DFT results

| Formula | Space group | Theory | Result |
|---|---|---|---|
| Sr2P | Pnnm | DFT (r2SCAN) | near-Fermi-level density of states (DOS, window half-width ≈ 0.2 eV) 0.854 states/eV per atom |
| SrCaSn2Te3S | Pm | PET-OMat-S (machine-learned potential) | bulk modulus B 29 GPa |